{"compound": "tetragonal Ba8Bi4OF2", "space_group": "I4/mmm", "method": "HSE06 + SOC", "undoped carriers of each sign (300 K) [per cm³]": 5.8e+15, "undoped carriers of each sign (600 K) [per cm³]": 6.3e+17, "undoped carriers of each sign (900 K) [per cm³]": 4e+18}
{"compound": "orthorhombic Rb2Au3Tl", "space_group": "Pmma", "method": "r2SCAN + SOC", "remark": "The undoped crystal's own electrons and holes change the coefficient by 10 μV/K or more up to 10²⁰ per cm³ at 300 K, up to 10²⁰ at 600 K and up to 10²¹ at 900 K, and the second set's often at heavier doping and lower temperature too. Those values, of which some even have their sign reversed, hang on the overlap, and on giving electrons and holes the same relaxation time. r2SCAN can close a real gap. HSE06 gives these bands no gap", "undoped carriers of each sign (300 K) [per cm³]": 1.7e+20, "undoped carriers of each sign (600 K) [per cm³]": 2e+20, "undoped carriers of each sign (900 K) [per cm³]": 2.6e+20}